Calculated properties

[r2SCAN+rVV10] ZnO(10-10) (wurtzite), hydroxylated, with 3.0 terminal OH/nm², 3.0 bridging OH/nm² and 3.0 H2O/nm², C atom (in C9H24HfN3; bonded to 3 H and C; one of 3 alike) of the adsorbed product of the step O-H* + Hf(NEtMe)4 → O-Hf(NEtMe)3* + HNEtMe, coverage = 0.75/nm2 (remark: the product may have lower forms): interatomic distance between bonded C and H atoms = 1.09 angstrom, bond length d(C-C) = 1.53 angstrom, vertical distance above the highest heavy atom of the adsorbate-free surface = 2.1 angstrom
[r2SCAN+rVV10] (0001) face of ruthenium with 25% of its hcp hollows filled by oxygen in a 2×2 superstructure, C atom (in CH3; bonded to 3 H, and to Ru of the surface) of reacted ZnMe2 (split into CH3Zn (on Ru) and CH3 (on Ru)), coverage = 0.99/nm2 (remark: other products may be lower): interatomic distance between bonded C and H atoms = 1.09 angstrom, length of the C-Ru bond to the substrate = 2.13 angstrom, vertical distance above the highest heavy atom of the adsorbate-free surface = 0.9 angstrom
[r2SCAN+rVV10] clean Cu(111) surface, C atom (bonded to 3 H and C; one of 12 alike) of intact adsorbed Hf(OtBu)4, coverage = 0.67/nm2: interatomic distance between bonded C and H atoms = 1.09 angstrom, bond length d(C-C) = 1.53 angstrom, vertical distance above the highest heavy atom of the adsorbate-free surface = 4.6 angstrom
[r2SCAN+rVV10] a-Si3N4 surface at coverages of 4.3 nm⁻² for NH2 and 4.3 nm⁻² for NH, C atom (in a molecule with no bond to the surface; bonded to 3 H and Si; one of 3 alike) of intact adsorbed SiMe3(NMe2), coverage = 0.86/nm2 (remark: one small patch, and a learned potential made the glass; the surface is metastable, as it has a lower form): interatomic distance between bonded C and H atoms = 1.09 angstrom, interatomic distance between bonded C and Si atoms = 1.87 angstrom, vertical distance above the highest heavy atom of the adsorbate-free surface = 1.9 angstrom
[r2SCAN+rVV10] bixbyite (Ia-3) In2O3 with a hydroxylated (111) face carrying bridging OH at an areal density of 3.4 nm⁻², C atom (in C9H21O3Ti; bonded to H, O and 2 C; one of 3 alike) of the adsorbed product of the step O-H* + Ti(OiPr)4 → O-Ti(OiPr)3* + iPrOH, coverage = 0.56/nm2 (remark: the product may have lower forms): interatomic distance between bonded C and H atoms = 1.10 angstrom, interatomic distance between bonded C and O atoms = 1.45 angstrom, bond length d(C-C) = 1.52 angstrom, vertical distance above the highest heavy atom of the adsorbate-free surface = 1.3 angstrom
[r2SCAN+rVV10] OH-terminated α-cristobalite SiO2(101) bearing 4.9 single Si–OH groups per square nanometer, C atom (in C5H14OSbSeSi; bonded to 3 H and C) of the adsorbed product of the step O-Sb(OEt)2* + Se(SiMe3)2 → O-Sb(OEt)(Se(SiMe3))* + SiMe3(OEt) (earlier: Sb(OEt)3 binds at O-H and loses OEt as EtOH), coverage = 0.61/nm2 (remark: the product may have lower forms): interatomic distance between bonded C and H atoms = 1.09 angstrom, bond length d(C-C) = 1.51 angstrom, vertical distance above the highest heavy atom of the adsorbate-free surface = 1.5 angstrom
[r2SCAN+rVV10] F/a-Al2O3 at 7.2 F atoms nm⁻², C atom (bonded to H, 2 C and Mg; C-C 1.40 to 1.43 Å, C-Mg 2.42 Å) of intact adsorbed MgCp2, coverage = 0.90/nm2 (remark: one small patch, and a learned potential made the glass; the surface is metastable, as it has a lower form; partly dissociated, with a bond stretched by over 18%; a bond of the surface opens): interatomic distance between bonded C and H atoms = 1.09 angstrom, vertical distance above the highest heavy atom of the adsorbate-free surface = 2.2 angstrom
[r2SCAN+rVV10] F/a-HfO2 at 6.7 F atoms nm⁻², C atom (bonded to H and 2 C) of intact adsorbed hexafluoroacetylacetone (enol), coverage = 0.84/nm2 (remark: one small patch, and a learned potential made the glass; the surface is metastable, as it has a lower form; a bond of the surface opens): interatomic distance between bonded C and H atoms = 1.08 angstrom, shortest C-C bond distance = 1.33 angstrom, longest C–C bond length = 1.51 angstrom, vertical distance above the highest heavy atom of the adsorbate-free surface = -0.9 angstrom
[r2SCAN+rVV10] bare Ge(100) slab with p(2×2) dimer buckling, C atom (bonded to 2 H and 2 C; one of 2 alike) of intact adsorbed Ru(EtCp)2, coverage = 0.78/nm2 (remark: partly dissociated, with a bond stretched by over 18%): interatomic distance between bonded C and H atoms = 1.10 angstrom, shortest C-C bond distance = 1.49 angstrom, longest C–C bond length = 1.52 angstrom, vertical distance above the highest heavy atom of the adsorbate-free surface = 2.6 angstrom